Task: estimate the GGA-PBEsol result for Al substituting for Co in Co3CuS8 [R-3] (1 in 6).
Answer: average DOS within approximately ±0.4 eV of the Fermi level 0.475 states/eV per atom, spin polarization around the Fermi energy 20.26 %, total spin moment per cell 2.744 μB and largest on-site spin moment 0.750 μB

Task: estimate the LDA (VWN) result for SrPt4Ge12 [Im-3].
Answer: average DOS within approximately ±0.4 eV of the Fermi level 0.481 states/eV per atom